ordered Cd0.4Hg0.4Zn0.2S [#119] (-1.5% biaxial strain in the (001) plane) was studied in DFT-HSE06, where its calculated bandgap equals 1.46 eV.
Within GW (G0W0 from PBE), beryllium hydride [#122] is found to have a calculated bandgap of 7.10 eV.
alpha-bismuth selenide (+2.4% uniaxial strain along [11-20]) was studied in HSE06+D3(BJ), where its calculated bandgap equals 0.51 eV. Experiment gives unstrained Bi2Se3 (tetradymite, R-3m) a band gap of 0.27 eV (298 K).
Within DFT-HSE06, CdGaSbSe [R3m] (-1% biaxial strain in the (0001) plane) is found to have a calculated bandgap of 0.89 eV.
Within DFT-r2SCAN, Ca5P8 [#12] is found to have a calculated bandgap of 1.41 eV.
ThOsH6 [R-3m] was studied in DFT-HSE06, where its calculated bandgap equals 3.21 eV.
Within DFT (LDA), hafnium disulfide [#186] is found to have a calculated bandgap of 0.76 eV. In the lab, HfS2 (hexagonal) shows a band gap of 2.0 eV (indirect).
Ba3Sb2O8 [#166] (+2.4% biaxial strain in the (0001) plane) was studied in DSH, where its calculated bandgap equals 6.42 eV.